DFT (PBEsol) run on α-cristobalite SiO2(101) surface with 4.9 single silanol groups per nm², band of the Si-O stretch of O bonded to Ru and Si (one mode per cell) at the reacting site before the step O-Ru(C5H5)(CO)2* + H2O → O-Ru(OH)(CO)2* + CpH (earlier: RuCpEt(CO)2 binds at O-H and loses Et as C2H6), 1.6 nm² per periodic cell (remark: such values missed their lab check in r2SCAN+rVV10) finished: harmonic wavenumber = 966 cm-1